Computed values

We ran r2SCAN+U on Na3Co2SbO6 (C2/m) (remark: the magnetic order is undecided) and found that its net magnetic moment is 0.5 μB/atom.
We ran PBEsol on Ba15MnHf16O48 (I4mm) and found that its shear modulus is 96 GPa and its Young's modulus is 241 GPa.
We ran r2SCAN, for its lowest face on Cu1 Ga1 Hf1 (P6$_3$/mmc, #194) and found that its surface energy is 1.68 J/m² and its work function is 4.09 eV.
When Al3 Ru4 Ti1 (I4/mmm, #139) is calculated with r2SCAN, the net magnetic moment is 0.0 μB/atom.
We ran HSE06 on O6 Sr3 Tl2 (Pbam, #55) and found that its computed band gap is 1.8 eV.
We ran r2SCAN+rVV10 on PtC4O2N2H10Cl2 (P-1) and found that its bulk modulus is 17 GPa.
We ran r2SCAN on Cu2 Ga1 Sc6 (Immm, #71) (remark: the magnetic order is undecided) and found that its net magnetic moment is 0.0 μB/atom.
We ran r2SCANh on Cr1 S32 Ti15 (R$\bar{3}$m, #166) and found that its formation energy is -1.5 eV/atom.